Q: What does PBEsol give for a trigonal CoCuSbAs(11-20) slab (P3m1) (thickness t = 3.8 Å)?
A: The ⟨d_NN⟩ is 2.340 angstrom, the film thickness (nucleus to nucleus) is 2.777 angstrom and the minimum distance between any two atoms is 2.252 angstrom.

Task: estimate the rev-vdW-DF2 result for a two-dimensional crystal of monoclinic Ge4S2SeTe (Pm) (layer number N = 1).
Answer: VBM depth below vacuum 4.65 eV

Task: estimate the PBEsol result for a cubic Co(110) slab (Fm-3m) (thickness t = 7.3 Å).
Answer: net magnetic moment μ 1.68 Bohr magnetons per atom

Task: estimate the PW91 result for a neutral missing Ta atom in rhombohedral Li2TaNbO6 (R3) (40-atom cell, μ_i = μ_i(pure element)) (remark: doubtful: it includes the strain energy of another functional's geometry).
Answer: formation energy 17.56 eV

Task: estimate the PBE result for a hexagonal Sc2SeTe2(11-20) slab (P-6m2) (thickness t = 4.4 Å).
Answer: ⟨d_NN⟩ 2.696 angstrom, film thickness (nucleus to nucleus) 3.062 angstrom and minimum distance between any two atoms 2.498 angstrom

Task: estimate the PBEsol result for the (10-10) surface of Pb2CdS2Se (P-3m1) (7.1 Å film).
Answer: ⟨d_NN⟩ 2.657 angstrom, film thickness (nucleus to nucleus) 5.638 angstrom and minimum distance between any two atoms 2.500 angstrom

Task: estimate the PBEsol result for C49 TiSi2 (Cmcm).
Answer: N(E) within ~0.2 eV of E_F 0.263 states/eV per atom

Q: What does r2SCAN give for the (100) surface of In3GaTe2Se2 (C2) (4.1 Å film) (remark: doubtful: the cells may differ in a second way, such as a distortion that only some of them made, so their differences needn't come from the stated change)?
A: The VBM depth below vacuum is 5.51 eV.

Task: estimate the PBE+D3(BJ) result for a tetragonal GeO2(001) slab (I4_1/amd) (thickness t = 11.4 Å) (remark: doubtful: it includes the strain energy of another functional's geometry).
Answer: E_surf 1.93 J m-2

Q: What does PBE+D3(BJ) give for orthorhombic Cs2Au2I5Br (Fmm2)?
A: The electron effective mass is 0.24 m₀.

Task: estimate the PBEsol result for triclinic NbWMo2S8 (P1) (remark: doubtful).
Answer: N(E) within ~0.4 eV of E_F 0.227 states/eV per atom

Q: What does SevenNet-0 (machine-learned potential) give for a neutral Si vacancy (site 7 of 10) in GeSi5 (P3m1) (36-atom cell, Ge-rich)?
A: The formation energy is 2.29 eV.

Task: estimate the r2SCAN result for Hf2ZrTaO8 (Amm2) (remark: doubtful).
Answer: N(E) within ~0.4 eV of E_F 0.321 states/eV per atom

Task: estimate the PBEsol result for monoclinic Ga4Al2Sb3N3 (Pm).
Answer: N(E) within ~0.4 eV of E_F 0.217 states/eV per atom

Task: estimate the PET-MAD-S 1.6 (machine-learned potential) result for GeC3Si12 (I-4m2).
Answer: bulk modulus K 113 GPa

Task: estimate the vdW-DF-C09 result for the (100) surface of TaNbN2 (Imm2) (8.9 Å film).
Answer: calculated bandgap energy 0.00 eV

Q: What does SCAN give for rhombohedral ordered PbTe0.5S0.5 (R-3m) ((0001) biaxial strain ε = -1.5% (a {111} plane of the underlying cubic structure))?
A: The calculated largest E_g near the Fermi energy is 0.642 eV and the calculated HOMO-LUMO gap is 0.642 eV.

Task: estimate the PET-OMat-S+D3(BJ) (machine-learned potential) result for a trigonal ordered Cd0.25Zn0.75S(11-20) slab (P3m1) (thickness t = 9.8 Å).
Answer: E_surf 0.57 J m-2

Q: What does PBE+D3(BJ) give for orthorhombic Ga2AlAsSb2 (Imm2) (remark: doubtful: it includes the strain energy of another functional's geometry)?
A: The E_f is -0.16 eV/atom.

Task: estimate the PBE result for Ga5AlSb5P (Cm).
Answer: average volume per atom 28.4 Å^3/atom

Task: estimate the SCAN result for a monoclinic BaTeO3(001) slab (P2_1/m) (thickness t = 6.8 Å).
Answer: CBM depth below vacuum 1.27 eV

Task: estimate the r2SCAN result for a neutral missing Nb atom (next to 3 C and 3 N) in hexagonal Nb3CN2 (P-6m2) (24-atom supercell).
Answer: N(E) within ~0.4 eV of E_F 0.313 states/eV per atom

Task: estimate the HSE06 result for Cd2GeSiO6 (P21/c).
Answer: calculated bandgap energy 3.68 eV

Task: estimate the PBE0@PBE result for a zinc blende BN(110) slab (thickness t = 9.0 Å).
Answer: calculated bandgap energy 4.47 eV
Measurements on bulk BN (zincblende, F-43m) find a band gap of 6.4 eV (300 K).

Q: What does PBE+D3(BJ) give for a sheet of InAlS3 (Cm) (3 layers) (remark: doubtful)?
A: The CBM depth below vacuum is 5.51 eV.

Q: What does PBEsol+D3(BJ) give for a neutral missing Te atom (site 5 of 5) in a sheet of Bi3SbSeTe5 (20-atom supercell) (remark: doubtful)?
A: The VBM depth below vacuum is 4.85 eV.

Task: estimate the PBEsol0 result for tetragonal CuAgI2 (P-4m2) (remark: doubtful: the pseudopotential, basis or grid may have caused an error).
Answer: calculated bandgap energy 2.66 eV

Q: What does PBE give for the (11-20) surface of Si2GeSn (P3m1) (8.2 Å film, hydrogen-capped)?
A: The centre-to-centre vertical distance between the film's highest and lowest atoms other than hydrogen is 6.371 angstrom and the closest contact distance among atoms other than hydrogen is 2.420 angstrom.

Q: What does PBE give for rhombohedral ErTlSeTe (R3m) (remark: doubtful)?
A: The N(E) within ~0.2 eV of E_F is 1.475 states/eV per atom and the spin polarization P close to the Fermi level is -82.71 %.

Task: estimate the r2SCAN result for P incorporated on the S sublattice in tetragonal Pb3S2Se (I4/mmm) (substitution level 1/10).
Answer: substitution energy 2.04 eV

Task: estimate the PBEsol result for ScGaO3 (R32).
Answer: calculated bandgap energy 3.84 eV

Q: What does PBEsol give for a film, in (101) orientation, of PtPd (approximately 14 Å thick, {111} in cubic notation, with cobalt replacing the outermost platinum)?
A: The vacuum work function is 5.05 eV.